With r2SCAN+rVV10, we obtain for a surface O atom (bonded to 3 Hf, and to O of the adsorbate; 1.3 Å below the adsorbate-free surface's top heavy atom) beside adsorbed atomic O on hydroxylated (-111) surface of monoclinic HfO2 with 2.3 terminal and 2.3 bridging OH groups per nm² (coverage 0.76 per nm²) a smallest bonded O–Hf distance of 2.24 Å, a longest O–Hf bond length of 2.27 Å and an O–O(adsorbate) bond length of 1.48 Å.